Calculated properties

DFT-r2SCAN predicts that InSn7 (space group I-42m) (remark: without LO-TO splitting) has a highest zone-center phonon of 136 cm⁻¹.
rev-vdW-DF2 gives NbWS2Te2 (space group P3m1) a lowest optical phonon at the zone centre (negative if imaginary) of 15.22 cm⁻¹.
r2SCAN+D3(BJ) gives AuO2F6 (space group P-1) (at 3 GPa) a lowest optical phonon at the zone centre (negative if imaginary) of 119.9 cm⁻¹.
r2SCANh predicts that InGaPAs (space group P3m1) (+1.6% biaxial strain in the (10-10) plane, other dimensions held) has a theoretical band gap of 0.73 eV.
DFT-HSE06 predicts that NaLuP2O6 (space group R3) has a theoretical smallest direct gap of 2.825 eV.
r2SCAN-L predicts that caesium hexafluorohafnate (space group P-3m1) has a formation energy of -3.61 eV per atom.
DFT-r2SCAN predicts that KIF2 (space group P63/mmc) (+1.5% biaxial strain in the (10-10) plane) has a theoretical band gap of 2.07 eV.
SCAN+rVV10 predicts that Be2Si2BiSb3 (space group C2) has a formation energy of 0.15 eV per atom.